Formula  Symmetry  Case  Functional  Remark  Result
ordered Hf₀.₅Zr₀.₅O₂  #7  carbon–strontium complex (C_O–Sr_Hf), polar orthorhombic phase, Hf and Zr in alternate (001) planes, charge +1, spin 1/2, on the O site with 2 Hf and 2 Zr at a mean 2.19 Å, about C1 symmetry, nucleus: Zr with 7 O at 2.01 to 2.31 Å, 3.26 Å from the atom with the most spin  PBEsol on HSE06 geometries  this charge is never the stable one  ⁹¹Zr quadrupole coupling constant C_Q -41.8 MHz; spin density integrated over the atom's Voronoi cell 0.015 electrons
homogeneous gas reaction in which HfH₂(CH₃O)₂ and BH₃ swap ligands to yield HfH₃(CH₃O) and BH₂OCH₃  -  -  PW6B95-D3(BJ)//ωB97X-D3(BJ)  not checked against measurements  298 K reaction enthalpy 46.7 kJ/mol
HfO₂ on InGaZnO₄ (both amorphous)  -  added Hf atom (bonded to 6 O at 1.95 to 2.24 Å; 2.9 Å into the amorphous InGaZnO4 from the interface) at Hf on Ga's site with added H (charge +2; 2.3 Å into the amorphous InGaZnO4 from the interface) in a stack  r2SCAN ΔSCF on HSE06 geometries  atoms' shifts narrowly missed their lab check; one small model of the interface; includes a wider rearrangement of the stack; the band offset between the layers probably has the wrong sign  ΔE_B(Hf 4f) relative to HfF₄(g) (solid from E_VBM of a-InGaZnO₄, gas from E_vac) -10.46 eV
bare RuAl(110)  -  ordered monolayer of the phosphonic acid C12H24F3O3P (R-PO(OH)2 → RPO3H* + ½ H2, R = 12,12,12-trifluorododecyl)  r2SCAN+rVV10 on rev-vdW-DF2 geometries  not checked against measurements; r2SCAN+rVV10's magnetism here may be an artefact; a small difference, which magnifies errors  reaction energy per additional molecule as coverage goes from 3.19 to 3.99 nm⁻² (negative if favourable) -2.7 eV
amorphous gallium zinc oxide with an atomic Ga:Zn ratio of 2:1  -  O atom (bonded to 2 Ga and 1 Zn; 3.18 Å from the defect) at an O vacancy (charge 0; the missing O was bonded to 2 Ga and 1 Zn; nearest metals Ga at 1.5 Å, Ga at 1.7 Å, Zn at 2.6 Å, Zn at 3.2 Å and Ga at 3.6 Å)  LAK on r2SCAN geometries  such values missed their lab check; a learned potential made the glass; the sign means little, as η is near 1  NQCC C_Q for ¹⁷O -4.53 MHz
the reaction CHCHCCHCHCC* → CHCHCCHCH* + C2* on Al-terminated NiAl(100)  -  -  RPBE//rev-vdW-DF2  -  activation energy from the adsorbed reactant 1.10 eV
p(2×1)-O/Mo(110) (0.5 ML, threefold hollow)  -  surface Mo atom (bonded to O, H and 10 Mo; 1.2 Å below the adsorbate-free surface's top heavy atom; one of 2 alike) beside reacted SiH2(NEt2)2 (split into C8H21N2Si (on O) and H (on Mo)), surface concentration Γ = 0.55 nm⁻²  r2SCAN+rVV10  other products may be lower  interatomic distance between bonded Mo and O atoms 2.04 Å; interatomic distance between bonded Mo and H atoms 2.11 Å; shortest Mo-Mo bond distance 2.61 Å; largest bonded Mo–Mo distance 3.21 Å
bare Co(0001)  -  ordered monolayer of the alcohol C12H26O (R-OH → RO* + ½ H2, R = dodecyl), 4.76 molecules per nm², 1 per cell  rev-vdW-DF2  this kind of calculation missed its lab check; such tilts were far too large  chain tilt angle from the surface normal 36 °